First-principles data

| Formula | Functional | Remark | Result |
|---|---|---|---|
| hexagonal Si3N4 (0001)/cubic CaF2 (111) | r2SCAN+rVV10 with HSE06 band edges | - | barrier height for holes going from Si3N4 to CaF2 4.98 eV; barrier height for electrons going from CaF2 to Si3N4 1.28 eV |
| P63mc ZnO(10-10) on 6H SiC(0001)B | r2SCAN+rVV10 | this method missed its lab check | barrier height for holes going from ZnO to SiC -1.83 eV; barrier height for electrons going from SiC to ZnO -3.00 eV |
| Fm-3m CaF2(110) on Pmc21 InGaN2(100) [wurtzite (11-20)] | r2SCAN+rVV10 with HSE06 band edges | - | barrier height for holes going from CaF2 to InGaN2 -4.56 eV; barrier height for electrons going from InGaN2 to CaF2 3.34 eV |
| monoclinic AlNbO4 (20-1)/orthorhombic Y3GaO6 (110) | r2SCAN+rVV10 with HSE06 band edges | - | barrier height for holes going from AlNbO4 to Y3GaO6 -0.39 eV; barrier height for electrons going from Y3GaO6 to AlNbO4 -0.70 eV |
| tetragonal SnO2 (100)/orthorhombic Ca2Sn (100) | r2SCAN+rVV10 with HSE06 band edges | - | barrier height for holes going from SnO2 to Ca2Sn -2.88 eV; barrier height for electrons going from Ca2Sn to SnO2 -0.40 eV |
| I-42d AgAlSe2(110) on P-4m2 AlInP2(100) [zincblende (110)], fit 2 | r2SCAN+rVV10 with HSE06 band edges | this method missed its lab check | barrier height for holes going from AgAlSe2 to AlInP2 -0.35 eV; barrier height for electrons going from AlInP2 to AgAlSe2 -0.23 eV |
| rhombohedral Ga2O3 (0001)/orthorhombic Ca3VN3 (010) | r2SCAN+rVV10 with HSE06 band edges | - | barrier height for holes going from Ga2O3 to Ca3VN3 -3.29 eV; barrier height for electrons going from Ca3VN3 to Ga2O3 -0.56 eV |
| tetragonal CuGaSe2 (101)/tetragonal CuInS2 (101), lattice match 2 | r2SCAN+rVV10 with dielectric-dependent hybrid r2SCAN band edges | not checked against measurements | barrier height for holes going from CuGaSe2 to CuInS2 0.19 eV; barrier height for electrons going from CuInS2 to CuGaSe2 0.35 eV |
| Cmcm DyCl3(001) on Pnnm OsSb2(010) | r2SCAN+rVV10 with HSE06 band edges | 4f levels left out | barrier height for holes going from DyCl3 to OsSb2 -2.81 eV; barrier height for electrons going from OsSb2 to DyCl3 1.09 eV |
| tetragonal AlInAs2 (001) [zincblende (100)]/tetragonal CdSnAs2 (100), lattice match 4 | HSE06 hybrid DFT | not checked against measurements | barrier height for holes going from AlInAs2 to CdSnAs2 -0.29 eV; barrier height for electrons going from CdSnAs2 to AlInAs2 0.94 eV |
| hexagonal MnTe (10-10)/tetragonal AgAlSe2 (110) | r2SCAN+rVV10 with HSE06 band edges | - | barrier height for holes going from MnTe to AgAlSe2 0.79 eV; barrier height for electrons going from AgAlSe2 to MnTe -0.46 eV |
| tetragonal CdSnP2 (100)/tetragonal MgSiAs2 (001) | r2SCAN+rVV10 with dielectric-dependent hybrid r2SCAN band edges | not checked against measurements | barrier height for holes going from CdSnP2 to MgSiAs2 0.08 eV; barrier height for electrons going from MgSiAs2 to CdSnP2 -0.61 eV |
| P31c Si3N4(10-10) on P63/mmc WS2(0001) | r2SCAN+rVV10 with HSE06 band edges | - | barrier height for holes going from Si3N4 to WS2 -0.16 eV; barrier height for electrons going from WS2 to Si3N4 4.48 eV |
| tetragonal AgInSe2 (101)/tetragonal AgGaTe2 (101), lattice match 2 | HSE06 hybrid DFT | not checked against measurements | barrier height for holes going from AgInSe2 to AgGaTe2 -0.61 eV; barrier height for electrons going from AgGaTe2 to AgInSe2 -0.79 eV |
| cubic Li2Se (111)/rhombohedral Bi2Se3 (0001) | r2SCAN+rVV10 with HSE06 band edges | - | barrier height for holes going from Li2Se to Bi2Se3 0.77 eV |
| monoclinic BiO2 (100)/orthorhombic LaInO3 (110) | r2SCAN+rVV10 with HSE06 band edges | - | barrier height for holes going from BiO2 to LaInO3 0.23 eV; barrier height for electrons going from LaInO3 to BiO2 -1.81 eV |
| monoclinic Al2O3 (100)/tetragonal CdGeAs2 (100) | r2SCAN+rVV10 with HSE06 band edges | - | barrier height for holes going from Al2O3 to CdGeAs2 -3.94 eV; barrier height for electrons going from CdGeAs2 to Al2O3 2.24 eV |
| cubic ThO2 (111)/hexagonal Sc2O2S (0001) | r2SCAN+rVV10 with HSE06 band edges | - | barrier height for holes going from ThO2 to Sc2O2S -1.28 eV; barrier height for electrons going from Sc2O2S to ThO2 1.51 eV |
| I-42d AgGaSe2(110) on I-42d AgInS2(110), fit 2 | r2SCAN+rVV10 | not checked against measurements | barrier height for holes going from AgGaSe2 to AgInS2 0.25 eV; barrier height for electrons going from AgInS2 to AgGaSe2 0.27 eV |
| orthorhombic Cu2ZnSiS4 (010)/trigonal BaMg2Bi2 (10-11) | r2SCAN+rVV10 with HSE06 band edges | - | barrier height for holes going from Cu2ZnSiS4 to BaMg2Bi2 -2.01 eV; barrier height for electrons going from BaMg2Bi2 to Cu2ZnSiS4 0.12 eV |
| trigonal CdAs2O6 (10-10)/InSe (0001) (P-6m2) | r2SCAN+rVV10 with HSE06 band edges | - | barrier height for holes going from CdAs2O6 to InSe -3.73 eV; barrier height for electrons going from InSe to CdAs2O6 -0.61 eV |
| orthorhombic MgB7 (011)/monoclinic Nb2O5 (100) | r2SCAN+rVV10 with HSE06 band edges | - | barrier height for holes going from MgB7 to Nb2O5 2.52 eV; barrier height for electrons going from Nb2O5 to MgB7 0.57 eV |
| I-4 Cu2ZnGeTe4(001) on Fm-3m CrN(100) | r2SCAN+rVV10 with HSE06 band edges | - | barrier height for holes going from Cu2ZnGeTe4 to CrN 0.72 eV; barrier height for electrons going from CrN to Cu2ZnGeTe4 -0.51 eV |
| cubic ZnTe (110)/tetragonal AgInSe2 (110) | r2SCAN+rVV10 | not checked against measurements | barrier height for holes going from ZnTe to AgInSe2 0.31 eV; barrier height for electrons going from AgInSe2 to ZnTe 1.55 eV |